Calculated properties

Task: estimate the DFT-PBEsol result for V4InSnC2 (space group P-6m2).
Answer: formation enthalpy -0.43 eV atom⁻¹

Task: estimate the DFT-PBEsol result for Ag2 Au2 In1 La1 (space group Imm2).
Answer: bulk modulus B_0 104 GPa

Task: estimate the r2SCAN+D3(BJ)-ATM result for Li4TeS3 (space group P1).
Answer: average electronic part of the relative permittivity 5.559 and long-wavelength refractive index n_∞ averaged over polarisation directions 2.358

Task: estimate the HLE17 result for MgMn3SeSTe2 (space group Pm) (remark: not the ground state).
Answer: computed bandgap 1.25 eV

Q: What does PET-MAD-S 1.6 (machine-learned potential) give for Ag1 Al1 Mo3 Ti3 (space group R3)?
A: The stiffness matrix element C44 is 75.09 GPa, the Hill-averaged Poisson ratio is 0.302, the longitudinal wave velocity of the polycrystalline aggregate is 5.792 km s⁻¹, the polycrystalline transverse sound velocity is 3.082 km s⁻¹ and the θ_D^el is 409.1 K.

Task: estimate the DFT (LDA) result for Cd1 Sn1 (space group Pm3̄m).
Answer: V/N 23.4 Å³ per atom

Task: estimate the DFT-r2SCAN result for C1 Ga1 W2 (space group R3m) (+2.4% biaxial strain in the (0001) plane, other dimensions held) (remark: without LO-TO splitting).
Answer: highest phonon wavenumber at q = 0 (without LO–TO splitting) 614 1/cm

Task: estimate the DFT-PBEsol result for N2 Sr1 Zr1 (space group R3̄m) (+2.4% biaxial strain in the (0001) plane).
Answer: V/N 14.8 Å³ per atom

Task: estimate the DFT-r2SCAN result for Au1 Ba1 O2 (space group P6₃/mmc).
Answer: computed bandgap 0.00 eV

Task: estimate the HISS result for F6 Ir1 Sr1 (space group R3̄).
Answer: maximum local spin moment 0.656 μ_B

Q: What does HISS give for Nb2Ru (space group Fmmm)?
A: The V/N is 16.3 Å³ per atom.

Q: What does MS-PBEl give for Co1 Cu1 Ga1 Zn1 (space group F4̄3m)?
A: The mean density of states in a window of roughly ±0.2 eV centred on E_F is 0.236 states/eV per atom, the mean Fermi speed is 8.847 10⁵ m/s, the spin polarisation of the electronic states near the Fermi level is 4.29 % and the maximum local spin moment is 1.455 μ_B.